First-principles data

r²SCAN run on Ti₂Mo₂C₃(100) (C2/m, monoclinic), TiMo termination above 2 C finished: work function φ = 4.7 eV
r²SCAN with HSE06 band edges run on ullmannite-type BiIrSe, I dopant on a Se site (remark: further charges may be stable) finished: trap level E_t − E_v (0/+) = 1.17 eV, trap depth E_c − E_t (0/+) = 0.01 eV
r²SCAN with HSE06 band edges run on Cd₃(AsO₄)₂ (P2₁/c, monoclinic), vacant O site, site 4e at 0.12 0.56 0.11 (remark: further charges may be stable) finished: spectral width of the emission at room temperature (e⁻ capture, initial q = +1) = 0.64 eV
r²SCAN+rVV10 run on HgBeTe2 (I-42d), (102) surface, ending in Te over Hg2Be2Te2, from the bulk band edges finished: ionization potential = 5.3 eV
RPA+ on HSE06's orbitals run on Y₂O₃, Va_Y migration, bixbyite, triply negative (remark: not checked against measurements) finished: E_mig for a single NN jump of 3.52 Å = 3.13 eV
HSE06 run on Mn₂Fe(CN)₆(11-20) (P-31m, trigonal), N (out of C₂N) termination above half a layer of C, 2 N, 2 C (out of C₂N) and Mn₂Fe, from the bulk band edges finished: CBM depth below vacuum = 4.4 eV
r²SCAN run on Ni3P (Pnma), neutral P vacancy, P-rich finished: formation energy before geometry optimization = 3.57 eV, ΔM_net = 0.0 Bohr magnetons
HSE06 run on m-HfO₂, complex formed by a Ca dopant on a Hf site and a Ca dopant on a Hf site (remark: the host may rearrange around Ca_Hf–Ca_Hf(0); the host may rearrange around Ca_Hf(0)) finished: binding energy of the complex (Ca_Hf⁰ + Ca_Hf⁰ -> (Ca_Hf–Ca_Hf)⁰, positive means attraction) = 0.36 eV
r²SCAN with HSE06 band edges run on Ti2Rh2SbAs (Pm), Sb vacancy, site 1b at 0.37 0.5 0.62, in the growth that favours it most (remark: further charges may be stable) finished: formation energy at the VBM for charge state +1 = 2.93 eV, formation energy at the VBM for charge state 0 = 3.53 eV, formation energy at the VBM for charge state -1 = 4.39 eV, formation energy at the VBM for charge state -2 = 5.33 eV, formation energy at the VBM for charge state -3 = 6.57 eV
r²SCAN run on double perovskite La₂ZnIrO₆ finished: closest Ir–O contact distance = 2.00 Å, closest Zn–O contact distance = 2.07 Å, closest La–O contact distance = 2.41 Å
r²SCAN+rVV10 with HSE06 band edges run on Hg2As3Br (C2/c), Se on Br's site finished: trap level E_t − E_v (-/+) = 0.47 eV, trap depth E_c − E_t (-/+) = 0.99 eV
r²SCAN run on RuIrO₄(010) (Cmmm, orthorhombic), O termination above RuIrO₂ finished: γ_surf = 1.7 J/m²
r²SCAN with HSE06 band edges run on CaSiN₂ (Pbca, orthorhombic), N-on-Si antisite defect, site 8c at 0.23 0.52 0.81 (remark: further charges may be stable) finished: no. of unpaired e⁻ (charge +1) = 0.00, no. of unpaired e⁻ (charge -1) = 0.00, no. of unpaired e⁻ (charge -2) = 1, no. of unpaired e⁻ (charge -3) = 0.00
r²SCAN+rVV10 run on Zn₀.₈₈₉Mg₀.₁₁₁Se (F-43m, cubic), random alloy finished: mean atomic volume = 23 Å^3/atom
r²SCAN run on Gd₂Mo₄O₁₅(1-10) (P-1, triclinic), O termination above Gd and O finished: sphere-integrated magnetisation of the outermost gadolinium atoms = 6.80 Bohr magnetons
r²SCAN+rVV10 run on RhGeS₃ (C2/m, monoclinic) finished: exfoliation energy (E_exf) = 17.3 meV/Å², E_exfol/atom = 36 meV atom⁻¹, monolayer ionization energy = 5.35 eV, single-layer electron affinity = 4.67 eV, layer height h from lowest to highest nucleus = 8.28 Å
r²SCAN run on Heusler Ni₂TaGa(110), Ni₂TaGa termination above Ni₂TaGa finished: γ_surf = 2.1 J/m²
r²SCAN run on Lu₁.₂₅Y₀.₇₅O₃ (Ia-3, cubic), random alloy finished: enthalpy of formation = -3.9 eV/atom
HSE06 run on Sb₂TeSe₂(01-15) (R-3m, rhombohedral), Se termination above Sb₂Te, from the bulk band edges finished: CBM depth below vacuum = 4.1 eV
r²SCAN run on Ba₆Sr₂Mg (C2/m, monoclinic) finished: mean atomic volume = 59 Å^3/atom
r²SCAN run on Ag₂TeO₃(011) (P2₁/c, monoclinic), O termination above Te, from the bulk band edges finished: CBM depth below vacuum = 3.0 eV
r²SCAN run on Y₆Pt₁₃Al₄(110) (Im-3m, cubic), 2 Y termination above 4 Pt finished: work function φ = 3.6 eV
r²SCAN with HSE06 band edges run on MgP₄ (P2₁/c, monoclinic), vacant P site, site 4e at 0.4 0.61 0.1 finished: no. of unpaired e⁻ (charge +1) = 0.00, no. of unpaired e⁻ (charge 0) = 1, no. of unpaired e⁻ (charge -1) = 0.00
r²SCAN with HSE06 band edges run on TiSnO4 (I41md), interstitial Ti, in the growth that favours it most (remark: further charges may be stable) finished: formation energy at the VBM for charge state +4 = -8.37 eV, formation energy at the VBM for charge state +3 = -5.54 eV